Computed values

At the DFT-LDA level, C<sub>4</sub>N<sub>5</sub>Se<sub>3</sub> [#2] (under biaxial strain of +2% in the (001) plane, other dimensions fixed) shows a calculated band gap of 0.00 eV.

According to r²SCAN+rVV10, IrPd2Ge4 [P-1] (+2% uniaxial strain along [001]) has a calculated band gap of 0.00 eV.

At the SOGGA11-X level, ZnHg<sub>3</sub>Cd<sub>2</sub>S<sub>6</sub> [#8] (P = 8 GPa) shows a calculated band gap of 3.34 eV.

At the HSE06 hybrid DFT level, SnMnTl<sub>2</sub>Te<sub>4</sub> [#121] (biaxial ε<sub>∥</sub> = -2%, (001) plane) shows a calculated band gap of 0.89 eV.

Experiment gives unstrained MoB2 (hexagonal, P6/mmm) a band gap of 0 eV (metallic, no gap). At the HSE06 hybrid DFT level, α-molybdenum diboride (biaxial ε<sub>∥</sub> = +1.5%, (11-20) plane) shows a calculated band gap of 0.00 eV.

At the HSE06 hybrid DFT level, SbCuTe<sub>2</sub> [#11] shows a calculated band gap of 0.51 eV.

According to DFT-LDA, CrNi<sub>2</sub>S<sub>4</sub> [#121] has a calculated band gap of 0.00 eV.

In the lab, YPt2B2C (I4/mmm) shows a band gap of 0 eV (LuNi2B2C type, a metal, no gap). At the HISS+SOC level, yttrium platinum borocarbide [#139] shows a calculated band gap of 0.00 eV.

At the DFT-LDA level, Zn<sub>6</sub>Rh<sub>3</sub>Ta<sub>2</sub>Hf [#35] shows a calculated band gap of 0.00 eV.

At the v2-sregTM level, Sr4PBiS [I4mm] (at 2 GPa) shows a calculated band gap of 0.86 eV.

At the r2SCAN meta-GGA level, Mo<sub>3</sub>NbCN<sub>3</sub> [#156] shows a calculated band gap of 0.00 eV.

At the r²SCAN+D3(BJ)-ATM level, Al<sub>3</sub>K<sub>2</sub> [#139] (using the K<sub>2</sub>In<sub>3</sub> cell parameters) shows a calculated band gap of 0.40 eV.